Calculations on the (100) surface plane of tetragonal CaPdCuGa2 (space group I-4m2) (8.5 Å thin film) with HSE06 yield a workfunction of 3.76 eV. With HISS, we obtain for the (100) surface plane of tetragonal Sc5In2Al (space group I4/mmm) (6.7 Å thin film) a workfunction of 3.41 eV. With HSE03, we obtain for the (10-10) surface plane of trigonal LaScNi2Sn2 (space group P-3m1) (11.5 Å thin film) a workfunction of 4.62 eV. With HISS, we obtain for the (100) surface plane of tetragonal ZrWCoSi2 (space group I-4m2) (5.6 Å thin film) (remark: doubtful) a workfunction of 4.48 eV. With PBEsol, we obtain for the (110) surface plane of cubic MgZrCo2 (space group Fm-3m) (4.3 Å thin film) a workfunction of 3.83 eV. With PBEsol, we obtain for substitutional Br on the Te site (Br_{Te}) (site 3 of 4) in a sheet of Hf5Se6Te4 (1/8 substitution) a workfunction of 4.79 eV. Calculations on the (110) surface plane of orthorhombic V2AuS4 (space group Imm2) (6.1 Å thin film) with r2SCAN yield a workfunction of 5.00 eV. With PBEsol, we obtain for the (10-11) surface of V4W (space group R-3m) (10.6 Å film) a workfunction of 3.82 eV. Calculations on the (10-11) surface plane of hexagonal ScCo6Ge4Si2 (space group P6/mmm) (3.7 Å thin film) with r2SCAN yield a workfunction of 4.71 eV. With HISS, we obtain for the (110) surface plane of cubic LiNbOsSn (space group F-43m) (8.9 Å thin film) (remark: doubtful) a workfunction of 3.92 eV. Calculations on the (101) surface plane of tetragonal MgCoB (space group P4/nmm) (11.9 Å thin film) with PBEsol yield a workfunction of 4.77 eV. With HSE06, we obtain for the (010) surface plane of orthorhombic Fe4Co (space group Fmmm) (5.9 Å thin film) a workfunction of 4.92 eV. With PBEsol, we obtain for the (100) surface of La3Bi7 (space group Cmmm) (9.7 Å film) a workfunction of 3.98 eV. With HSE06, we obtain for the (100) surface plane of tetragonal Nb2IrSi2 (space group P4/mbm) (9.2 Å thin film) a workfunction of 4.30 eV. With r2SCAN, we obtain for the (110) surface plane of orthorhombic Mg4La2NiAu (space group Amm2) (9.7 Å thin film) a workfunction of 3.43 eV. With r2SCAN, we obtain for the (010) surface of Ba2N2At (space group C2/c) (4.4 Å film) a workfunction of 1.97 eV. With vdW-DF2, we obtain for the (11-20) surface plane of monoclinic PtPd2Au (space group C2/m) (5.6 Å thin film) a workfunction of 5.31 eV. Calculations on the (110) surface plane of tetragonal TiPt2Al (space group P4/mmm) (4.0 Å thin film) with HSE06 yield a workfunction of 4.47 eV. With AM05, we obtain for the (010) surface of MnFe4 (space group Fmmm) (3.9 Å film) (remark: doubtful) a workfunction of 4.60 eV. Calculations on the (100) surface plane of orthorhombic Ag3CuIn (space group Pnma) (13.9 Å thin film) with HSE12 yield a workfunction of 4.19 eV. Calculations on the (11-20) surface plane of rhombohedral Sc2SbTe (space group R-3m) (8.2 Å thin film) with HSE06 yield a workfunction of 3.59 eV. Calculations on the neutral Te vacancy (Vac_{Te}) (next to 2 V and 1 Zr) in a sheet of Zr2VTe6 (27 atoms per supercell) with PBEsol yield a workfunction of 4.79 eV. Calculations on the (010) surface of Ca2PtAu (space group Amm2) (3.9 Å film) with r2SCAN yield a workfunction of 2.65 eV. With HSE06, we obtain for the (10-10) surface plane of hexagonal MgGdAg (space group P-62m) (6.6 Å thin film) (remark: not the ground state; doubtful: the cell's symmetry or starting geometry may have kept it from a lower structure) a workfunction of 3.21 eV. Calculations on the (010) surface plane of orthorhombic cadmium diarsenide (space group Pna2_1) (8.5 Å thin film) with mBEEF yield a workfunction of 5.03 eV. With PBEsol, we obtain for the (010) surface plane of orthorhombic La5NiTe2 (space group Pbam) (6.3 Å thin film) a workfunction of 2.90 eV. Calculations on a (10-10)-oriented slab of Y4PdZn2Al (thickness ≈ 7 Å, indexed as {211} in the underlying cubic cell) with SG4 yield a workfunction of 3.16 eV. Calculations on the (110) surface plane of cubic YScPt2 (space group Fm-3m) (4.8 Å thin film) with HSE06 yield a workfunction of 3.06 eV. Calculations on the (001) surface plane of orthorhombic YZn3 (space group Pnma) (9.9 Å thin film) with BEEF-vdW yield a workfunction of 3.47 eV. Calculations on the (001) surface of Sc3Mo4 (space group I4/mmm) (12.6 Å film) with r2SCAN yield a workfunction of 3.01 eV. With PBEsol, we obtain for the (010) surface plane of monoclinic Y8ZnAl2 (space group C2/m) (7.6 Å thin film) a workfunction of 3.39 eV. With PBEsol, we obtain for the (11-20) surface of BaNi2Ge (space group R-3m) (8.2 Å film) a workfunction of 3.07 eV.